Calculated properties

Crystal & Symmetry & Method & K$_{0}$ [GPa] \\
\hline
AsSe$_{3}$Ti$_{3}$ & P6$_{3}$/m, No. 176 & PBEsol & 67 \\